Computed values

Calculations on Cu2ZrSe2S [C2/m] with DFT-r2SCAN yield a conduction-band effective mass of 0.88 m0.
Calculations on CuSc₂B₄O₁₀ [P2₁/c] with r2SCAN+U yield an AFM ordering temperature (TN) of 1.0 K, a magnetic ordering temperature in the mean-field approximation of 1.7 K, a Weiss temperature θW of 0.82 K, a bandwidth of spin-wave excitations of 1.6 meV, a maximum magnon velocity of 0.28 km/s and a lowest spin-wave speed c_min of 0.12 km/s.
Calculations on VFe₂AlB₄ [Pmmm] with DFT-r2SCAN yield a per-atom electron population of the occupied V(3d) states of 3.9, a V 3d-band center vs. EF (occupied states) of -3.40 eV, a per-atom electron population of the occupied Fe(3d) states of 6.9, a Fe 3d-band center vs. EF (occupied states) of -2.70 eV, a per-atom electron population of the occupied Al(3p) states of 2.2 and an Al 3p-band center vs. EF (occupied states) of -4.83 eV.
Calculations on Na₂AlCrF₈ [Cmmm] with r2SCAN+U shifted to the HSE06 gap yield an energy at which direct absorption first reaches 1 per micrometre of 7.22 eV, a computed excess of the optical onset over the energy gap of 2.05 eV, an energy at which direct absorption first reaches 10 per micrometre of 8.46 eV, an absorption coefficient at 589 nm from direct transitions of 0.00 per μm and a η_max of an ideal 0.5 μm thick solar cell (direct transitions only) of 0.0 %.
Calculations on Co₂PuCl₈ [P1̄] with r2SCAN+U+rVV10 yield a formation energy relative to the convex hull of 47 meV/atom, a volumetric mass density of 4.33 g/cm^3 and a SOC-corrected formation energy of -1.477 eV per atom.
Calculations on copper(II) metaphosphate [C2/c] with DFT-r2SCAN yield a Pugh's ratio B/G of 2.51, a longitudinal sound velocity of 4.26 km/s, a transverse sound velocity of 2.18 km/s, an average speed of sound of 2.44 km/s, a Debye temperature θD of 298 K and a minimum lattice thermal conductivity κ_min of 0.81 W m-1 K-1.
Calculations on BaPtP [P213] with DFT-r2SCAN yield a R at λ = 450 nm of 42 %, a R at λ = 550 nm of 42 %, a R at λ = 633 nm of 37 % and a R at λ = 650 nm of 36 %.
Calculations on potassium hexafluoroplumbate(IV) [P3̄m1] with DFT-r2SCAN yield a mean Bader atomic volume of potassium of 19.1 Å³, a mean Bader atomic volume of lead of 12.9 Å³ and a mean Bader atomic volume of fluorine of 15.4 Å³.